First-principles data

ordered Cd0.4Zn0.6S (R3m) by GGA-PBE -> electron effective mass 0.14 electron masses
SnTiBa2O6 (P4/mmm), +3% biaxial strain parallel to (001) by RPBE -> electron effective mass 0.29 electron masses
Mg3STe2 (P3m1) by GGA-PBEsol -> electron effective mass 0.22 electron masses
Al5InTe3Se3, sheet, +2% biaxial strain in its plane by GGA-PBEsol -> electron effective mass 0.25 electron masses
tungstenite (tungsten disulfide) (P63/mmc), [11-20] axis strained uniaxially by -0.75% by GFN1-xTB (tight binding) (remark: doubtful: it relaxed to a cell whose proportions differ from the given one's by over 8%) -> electron effective mass 0.85 electron masses
Ga2InP3 (R3) by GGA-PBEsol -> electron effective mass 0.12 electron masses
Sb2Se3 (Pnma), +2.25% biaxial strain in the (100) plane by r2SCAN+D3(BJ) -> electron effective mass 0.32 electron masses; vs experimental value: unstrained Sb2Se3 (Pnma): electron mass = 2.2 m_e
cubic cesium lead bromide, [111] axis strained uniaxially by +1.6% by GLLB-SC -> electron effective mass 0.25 electron masses
trigonal kalsilite (AlKSiO4), -3% biaxial strain parallel to (0001) by AM05 -> electron effective mass 0.48 electron masses
calcium orthostannate (Pbam), lattice fixed to that of Ca2PbO4 by BLYP -> electron effective mass 0.37 electron masses
H2CdGeO4 (Pm), -2% biaxial strain parallel to (001) by GGA-PBEsol -> electron effective mass 0.26 electron masses
TaScSn2O6 (P4/mmm) by GGA-PBE -> electron effective mass 0.24 electron masses
BiCuSeCl2 (Cmcm) by optB88-vdW -> electron effective mass 0.35 electron masses
elpasolite-type InAgCs2F6, [001] axis strained uniaxially by +1.5% by GGA-PBE -> electron effective mass 0.44 electron masses
ordered WS1.75Te0.25 (Cm), [100] axis strained uniaxially by +0.8% by PBE+D3(BJ) -> electron effective mass 0.54 electron masses
BaSr2Cl6 (P-6), -3% biaxial strain in the (0001) plane by GGA-PBEsol -> electron effective mass 0.55 electron masses
M'-yttrium tantalate by GGA-PBEsol -> electron effective mass 1.66 electron masses
ordered Cd0.5Zn0.5S (P3m1), -2.4% biaxial strain parallel to (10-10) by r2SCAN meta-GGA -> electron effective mass 0.18 electron masses
ZnCd4MgS6 (P3m1) by GGA-PBEsol -> electron effective mass 0.15 electron masses
GaAlIn2O6 (R3) by r2SCAN meta-GGA -> electron effective mass 0.24 electron masses
SnTiPb2O6 (P4/mmm) by GGA-PBE (remark: doubtful) -> electron effective mass 0.73 electron masses
PtK2C2 (P-3m1) by GGA-PBEsol -> electron effective mass 0.24 electron masses
ordered W0.75Mo0.25O3 (I4mm) by r2SCAN meta-GGA (remark: doubtful) -> electron effective mass 0.27 electron masses
ordered Mg0.2Zn0.8S (R3m), (0001) in-plane biaxial strain of +3%, no out-of-plane cell relaxation by DFT-LDA -> electron effective mass 0.17 electron masses